Simulation summary

[r2SCAN on HSE06 geometries] HZO in Pc, complex formed by a La substitutional on Hf and an Al substitutional on Hf (La_Hf–Al_Hf), polar orthorhombic phase, Hf and Zr in alternate (001) planes, charge -1, spin 1/2, about C1 symmetry, nucleus: O with 1 Al at 1.88 Å, 1 Zr at 2.28 Å and 1 La at 2.60 Å, with the most spin (remark: this charge is never the stable one; in a test radical the isotropic part was over 25% off the all-electron value): a_iso(¹⁷O) = -89.3 MHz, anisotropic part b of the ¹⁷O hyperfine interaction (A∥ = a_iso + 2b) = -91.4 MHz
[DFT-r2SCAN] ZnS in P63mc, wurtzite structure, in tension along [2-1-10], other stresses relaxed: length of the most stretched Zn–S bond at 0% tensile strain = 2.335 Å, length of the most stretched Zn–S bond at 1% tensile strain = 2.341 Å, length of the most stretched Zn–S bond at 2.5% tensile strain = 2.350 Å, length of the most stretched Zn–S bond at 5% tensile strain = 2.367 Å, length of the most stretched Zn–S bond at 7.5% tensile strain = 2.387 Å, length of the most stretched Zn–S bond at 10% tensile strain = 2.411 Å